DFT results

Task: estimate the DFT-PBE result for cubic LAO [Pm-3m, cubic].
Answer: electron effective mass 0.58 mₑ

Q: What does r²SCAN+D3(BJ)-ATM give for aluminum tantalum niobium oxide (Al2TaNbO8) [Cm, monoclinic]?
A: The electron effective mass is 1.52 mₑ.

Task: estimate the DFT-r2SCAN result for LuAlSi2O7 [C2/c, monoclinic].
Answer: electron effective mass 0.45 mₑ

Task: estimate the DFT-PBEsol result for GaAl4P5 [Imm2] (remark: doubtful).
Answer: electron effective mass 0.33 mₑ

Q: What does PBE+D3(BJ) give for SnSi4C5 [R3m] (+1.5% biaxial strain in the (10-10) plane, other dimensions held)?
A: The electron effective mass is 0.37 mₑ.

Q: What does GLLB-SC give for Ti2Si3C5 [P3m1, trigonal] (at a pressure of 2 GPa)?
A: The electron effective mass is 0.80 mₑ.

Q: What does DFT-PBEsol give for YGaN2 [P3m1]?
A: The electron effective mass is 0.14 mₑ.

Q: What does DFT-PBEsol give for Sn3GeO8 [P2] (+2% uniaxial strain along [010])?
A: The electron effective mass is 0.17 mₑ.

Q: What does rev-vdW-DF2 give for InGa3S4 [P3m1]?
A: The electron effective mass is 0.17 mₑ.

Q: What does GFN1-xTB (tight binding) give for gamma-silicon nitride (at a pressure of 8 GPa)?
A: The electron effective mass is 1.08 mₑ.
As measured, Si3N4 (amorphous) has an electron mass of 0.5 m_e (film, approximate value).

Task: estimate the DFT-r2SCAN result for Sc4Al3N7 [R-3m] (-1% biaxial strain in the (0001) plane).
Answer: electron effective mass 0.37 mₑ

Task: estimate the DFT-PBE result for Y2GeSiO7 [Cm, monoclinic] (biaxially strained by -0.75% in the (010) plane).
Answer: electron effective mass 0.49 mₑ

Q: What does optB88-vdW give for lithium tantalum oxide (Li5TaO5) [C2/m, monoclinic] (under uniaxial strain of -0.8% in the [100] direction)?
A: The electron effective mass is 0.98 mₑ.

Task: estimate the DFT-r2SCAN result for pre-perovskite PbTiO3 [I4/m].
Answer: electron effective mass 1.10 mₑ

Task: estimate the DFT (LDA) result for ordered OsGe0.25Si0.75 [R3, rhombohedral].
Answer: electron effective mass 1.73 mₑ

Q: What does DFT (LDA) give for tetragonal BiOI [P4/nmm]?
A: The electron effective mass is 0.25 mₑ.